Computed values

| Compound | Case | Theory | Remark | Morse-corrected vibrational frequency [cm^-1] |
|---|---|---|---|---|
| hydroxylated (101) face of α-cristobalite SiO2 with 4.9 OH nm⁻² present as single silanols | band of the O-H stretch of weakly hydrogen-bonded OH bonded to Si (the higher in wavenumber of 2 such; 2 modes per cell) at the reacting site before the step O-SiMe3* + WF6 → O-WF5* + SiMe3F (earlier: SiMe3(NMe2) binds at O-H and loses NMe2 as HNMe2), lateral cell size 1.6 nm² | r2SCAN+rVV10 | such values missed their lab check in r2SCAN+rVV10; rough for a hydrogen-bonded group | 3557 |
| ZB ZnS(110) at a coverage of 1 H2S per top-layer Zn (2/3 as H2S*, 1/3 as SH* + H*) | band of the S-H stretch of SH bonded to Zn (mixed with the free S-H stretch of hydrogen-bonded SH2 bonded to Zn; one mode per cell), lateral cell size 1.2 nm² | r2SCAN+rVV10 | rough for a hydrogen-bonded group | 2538 |
| β-Si3N4(0001) with 6.0 NH2 and 6.0 NH per nm² | band of the free N-H stretch of hydrogen-bonded NH2 bonded to Hf and Si (one mode per cell) at the reacting site after the step N-H* + HfBr4 → N-HfBr3* + HBr, 1.5 nm² cell | r2SCAN+rVV10 | such values missed their lab check in r2SCAN+rVV10; the product may have lower forms; rough for a hydrogen-bonded group | 3272 |
| 4H-SiC(0001) passivated with one OH group per surface silicon | band of the O-H stretch of hydrogen-bonded OH bonded to Si (the 2nd highest in wavenumber of 3 such; one mode per cell) at the reacting site after the step O-H* + Hf(NMe2)4 → O-Hf(NMe2)3* + HNMe2, lateral cell size 1.0 nm² | r2SCAN+rVV10 | an idealized termination; the product may have lower forms; rough for a hydrogen-bonded group | 3238 |